bare p(2×2) buckled-dimer (100) surface of silicon modified by adding 1.7 HCl per square nanometer, recoil ejection of Cl from the surface, momentum imparted along the outward normal to the topmost atom, Cl, held to the surface by 1 Cl-Si bond, 1.18 nm² surface cell at 0 K by r²SCAN+rVV10 on r²SCAN geometries (remark: the same calculation in r2SCAN missed its lab check on differences between elements' cohesive energies) => energy required to fully detach neutral Cl without re-optimisation of any atomic positions 4.21 eV